Calculated properties

When the aqueous cleavage of the Ge-N bond of Ge(OH)3-NHGeH3 (a cluster model of germanium oxynitride) by H3PO4 (3 further explicit waters, etchant at 1 mol/L, associative path) is calculated with ωB97M-V/SMD//B3LYP-D4 (remark: this method missed its lab check), the gas-phase electronic term ΔE‡_gas of the Gibbs energy of activation at 25 °C is 7.4 kJ mol⁻¹, the ΔΔG‡_solv (continuum model, 25 °C) is 47.6 kJ mol⁻¹, the zero-point energy contribution to the Gibbs free energy of activation at 25 °C is -8.4 kJ mol⁻¹, the thermal enthalpy contribution to the Gibbs free energy of activation at 25 °C is 0.6 kJ mol⁻¹ and the ΔG‡ − ΔH‡ at 25 °C (entropic term, −TΔS‡) is -2.6 kJ mol⁻¹.

We ran r2SCAN on r2SCAN+rVV10 geometries on a free-standing (001) film of 2 cation layers cut from polar orthorhombic (Pca21) ZrO2 (polar axis c, with 2 × (O replaced by 2 F) on each face per 27 Å² cell, faces named by its polarization as cut) (remark: not checked against measurements; the film left that phase as it relaxed, and what it became depends on the search; rough, as the bare film leaves this phase) and found that its reaction energy relative to the bare film per O replaced by 2 F, consuming HF and releasing H2O (negative if favorable) is -2.407 eV.